First-principles data

melt-quenched amorphous Zr₅₁Si₂₈Ti₁₆P₅ | DFT (r2SCAN) (remark: a learned potential made the glass) | dens.: 5.554 g cm⁻³ | average CN: 11.9 | average bond length: 3.006 Å | formation energy E_f: -0.588 eV/atom